Calculated properties

Crystal	Symmetry	Case	Method	Remark	Result	experiment
Pb₂ZnSn₂S₅	R3̄m, rhombohedral	-	PET-OMat-S (machine-learned potential)	-	average volume per atom 23.9 A^3/atom	-
Rb₄AuBr₃	Cmmm, orthorhombic	-	DFT (r2SCAN)	without LO-TO splitting	ω_max(Γ) 92 cm^-1	-
Li₁₀N₃Br	P6̄m2, hexagonal	-	hybrid DFT (HSE06)	-	calculated minimum direct energy gap 2.825 eV	-
Y3Co2Ga	P4/mmm	-1.5% biaxial strain in the (001) plane	DFT (r2SCAN)	without LO-TO splitting	ω_max(Γ) 188 cm^-1	-
AlB₄N₅	Imm2, orthorhombic	-1% biaxial strain in the (001) plane	DFT (r2SCAN)	without LO-TO splitting	ω_max(Γ) 1174 cm^-1	-
full-Heusler VFe₂Si	-	at 7.5 GPa	DFT (r2SCAN)	-	cell length a 5.533 Å; calculated density 7.478 g/cm^3; average nearest-neighbor distance 2.396 Å; avg. NN distance at the Fe site (8 neighbors) 2.396 Å	VFe2Si (L2_1, Fm-3m) at ambient pressure: a = 5.675 Å
MgIr₃	Imm2, orthorhombic	-2.25% biaxial strain in the (001) plane	PET-OMat-S (machine-learned potential)	-	E(ε) − E(0) 23.32 meV atom⁻¹; average of the two in-plane principal stresses (tension taken as positive) -11.53 GPa	-
CsK₂Br₃	I4/mmm, tetragonal	-	DFT (PBEsol)	-	ε(0) 6.7	-